Compound  Case  Functional  Remark  C_Q(¹⁷O) [MHz]
a-InGaZnO4 (cooling rate 3 K/ps)  O atom (bonded to 2 In and 2 Ga at 2.01 to 2.34 Å), no defects, quench #8  LAK on r2SCAN geometries  such values missed their lab check; a learned potential made the glass  -1.66